Calculated properties

We ran r²SCAN on AlBN₂ (P4̄m2, No. 115) ((100) biaxial strain, ε∥ = +2%, ε⊥ = 0) and found that its effective mass of electrons is 0.40 m0.